DFT results

GGA-PBEsol gives calcium orthogermanate in Pbam, #55 (constrained to the Ca2SnO4 lattice) a softest optical mode frequency at q = 0 (negative if unstable) of -141.5 cm⁻¹, a ⟨ε_∞⟩ of 4.119 and a direction-averaged n(0) of 2.030.